Computed values

magnesium monoxide (MgO), Mg monovacancy next to Sc substituting for Mg, charge +1, spin 1, about C2v symmetry, nucleus: Mg with 6 O at 2.06 to 2.12 Å, 2.12 Å from the atom with the most spin / DD-PBE0 on HSE06 geometries (remark: HSE06, which gave the structure, may spread the hole too far; the isotropic part lacks core polarization) / isotropic hyperfine constant a(²⁵Mg) 1.92 MHz / ²⁵Mg axial hyperfine parameter b (A∥ = a + 2b) 0.11 MHz